Relaxed structures from a DFT study of a free-standing (0001) film of 3 cation layers cut from wurtzite (P63mc) ZnO; 2×2 cell, with 1 × (O²⁻ added on the positive face and O²⁻ taken off on the negative face) per 36 Å² cell

They can include metastable forms, forms that only their symmetry keeps from distorting, and reference structures, such as a clean host or a free molecule. Many lattices were held, and may come from another functional. Learned potentials proposed many of the starting structures, and made any amorphous part.

A film (12 O and 12 Zn atoms), relaxed in r2SCAN+rVV10:
24
Lattice="6.4613 0 0 3.2307 5.5957 0 0 0 21" pbc="T T F"
O 4.861 2.808 6.983
O 8.05 2.807 6.984
O 6.456 5.571 6.985
Zn 6.456 3.729 7.45
Zn 1.878 1.086 7.628
Zn 4.573 1.086 7.627
Zn 3.225 3.419 7.624
O 6.456 3.729 9.513
O 1.655 0.958 9.572
O 4.794 0.958 9.572
O 3.225 3.676 9.569
Zn 6.455 1.863 10.087
Zn 4.84 4.662 10.086
Zn 8.072 4.662 10.086
Zn 3.224 1.864 10.506
O 6.453 1.884 12.045
O 4.855 4.652 12.044
O 8.053 4.652 12.044
Zn 6.454 3.73 12.295
O 3.223 1.864 12.536
Zn 1.441 0.835 12.958
Zn 5.004 0.836 12.959
Zn 3.223 3.921 12.959
O 9.684 5.594 14.017
